r²SCAN run on orthorhombic Zr3CuZn3 (Imm2) finished: plasma frequency ωp = 3.23 eV, r.m.s. Fermi speed = 3.43 ×10⁵ m/s, ρ·λ = 17.1 ×10⁻¹⁶ Ω m², min. plasma freq. = 1.96 eV, maximum plasma frequency = 4.23 eV, product of resistivity and electron mean free path along the most favourable axis = 10.3 ×10⁻¹⁶ Ω m²
r²SCAN run on rhombohedral Ag4BiF8 (R-3m) finished: plasma frequency ωp = 0.75 eV, r.m.s. Fermi speed = 0.89 ×10⁵ m/s, ρ·λ = 85.8 ×10⁻¹⁶ Ω m², min. plasma freq. = 0.06 eV, maximum plasma frequency = 0.92 eV, product of resistivity and electron mean free path along the most favourable axis = 57.4 ×10⁻¹⁶ Ω m²